First-principles data

| Crystal | System | Method | Remark | Molecular adsorption energy (negative if bound) [eV] |
|---|---|---|---|---|
| amorphous HfO2 with 6.7 OH per nm² | tetrakis(dimethylamido)hafnium adsorbed on a full inhibitor layer of hexanethiol (bound by HexSH + OH* → C6H13S* + H2O; 4.2 per nm²), 1.19 nm² cell | HSE06-D3(BJ)//r2SCAN+rVV10 | not checked against measurements; one patch of a glass that a learned potential made | -0.73 |
| SiOCH model surface of methylated a-SiO₂ (2.8 Si-CH₃/nm², 1.4 OH/nm²) | 1,2-ethanedithiol adsorbed, supercell area of 1.45 nm² | r2SCAN+rVV10 | not checked against measurements; one patch of a glass that a learned potential made; the slab may have a lower form | -0.80 |
| pristine Ru(0001) | H2O adsorbed on a full inhibitor layer of aniline (bound by aniline → C6H6N* + ½ H2; 1.9 per nm²), supercell area of 1.57 nm² | RPBE//r2SCAN+rVV10 | r2SCAN+rVV10 missed its lab check on layers' densities and losses | -0.13 |
| bare TiN(100) | tricarbonyl(2,3-dimethylbutadiene)ruthenium adsorbed on a full inhibitor layer of butanal (bound by butanal → C4H7O* + ½ H2; 5.6 per nm²), 1.78 nm² cell | rev-vdW-DF2//r2SCAN+rVV10 | not checked against measurements | -0.57 |
| hydroxylated m-ZrO₂(-111) with 4.5 × 10¹⁴ bridging OH/cm² | MoCl5 adsorbed on a full inhibitor layer of butanethiol (bound by BuSH + OH* → C4H9S* + H2O; 3.0 per nm²), less one molecule per cell,, supercell area of 1.33 nm² | HSE06-D3(BJ)//r2SCAN+rVV10 | not checked against measurements | -2.58 |
| pristine W(110) | (cyclopentadienyl)tris(dimethylamido)hafnium adsorbed on a full inhibitor layer of butanethiol (bound by BuSH → C4H9* + S* + ½ H2; 2.7 per nm²), less one molecule per cell,, supercell area of 1.48 nm² | optB88-vdW//r2SCAN+rVV10 | not checked against measurements | -1.28 |
| pristine Mo(110) | triethylaluminium adsorbed, supercell area of 1.12 nm² | RPBE//r2SCAN+rVV10 | not checked against measurements | -0.45 |
| a-Si₃N₄ surface bearing 4.3 NH₂ groups and 4.3 NH groups per nm² | SiH2I2 adsorbed, supercell area of 1.16 nm² | HSE06-D3(BJ)//r2SCAN+rVV10 | not checked against measurements; one patch of a glass that a learned potential made; the adsorbed molecule has a nearly broken bond; the slab has a lower form | -1.35 |
| pristine Cu(111) | H2 adsorbed, supercell area of 0.88 nm² | r2SCAN+rVV10 | - | -0.04 |
| amorphous WO3 with 4.1 OH per nm² (a model of tungsten's native oxide) | MoCl5 adsorbed on a full inhibitor layer of (dimethylamino)trimethylsilane (bound by SiMe3(NMe2) + H* → SiC3H9* + C2H7N; 2.7 per nm²), less one molecule per cell,, 1.46 nm² cell | optB88-vdW//r2SCAN+rVV10 | not checked against measurements; one patch of a glass that a learned potential made | -0.99 |
| bare Si(100), with buckled dimers (p(2×2)) | SnCl4 adsorbed, 1.18 nm² cell | HSE06-D3(BJ)//r2SCAN+rVV10 | not checked against measurements; a lower, reacted state exists | -0.62 |
| amorphous Al₂O₃ surface with an OH density of 7.2 nm⁻² | WF6 adsorbed on a full inhibitor layer of aniline (bound by aniline + OH* → C6H6N* + H2O; 4.5 per nm²), less one molecule per cell,, supercell area of 1.11 nm² | optB88-vdW//r2SCAN+rVV10 | not checked against measurements; one patch of a glass that a learned potential made; the slab has a lower form | -0.82 |